Calculated properties

CuInGa3 (010) (P21/m, no. 11), 7.8 Å slab; LDA (remark: doubtful: it includes the strain energy of another functional's geometry); surface energy 0.83 J/m^2
Cs2KRhCl6 (Fm-3m), (110) surface, 14.9 Å film; HSE06; surface energy 0.20 J/m^2
Co2Pd3Ni2 (11-20) (R3m, no. 160), 5.2 Å slab; EAM (force field); surface energy 1.84 J/m^2
CrFe5Ni6 (100) (C2/m, no. 12), 12.1 Å slab; PET-OMat-S (machine-learned potential); surface energy 2.15 J/m^2
potassium carbodiimide (100) (C2/m, no. 12), 10.9 Å slab; PBEsol; surface energy 0.50 J/m^2
V7W6 (R-3m), (10-11) surface, 8.4 Å film; HSE06 (remark: doubtful: it includes the strain energy of another functional's geometry); surface energy 3.33 J/m^2
Au2GaTe3 (Cc), (010) surface, 19.7 Å film; r²SCAN; surface energy 0.30 J/m^2
Pb5SSe2Te2 (100) (Immm, no. 71), 8.8 Å slab; HSE06; surface energy 0.19 J/m^2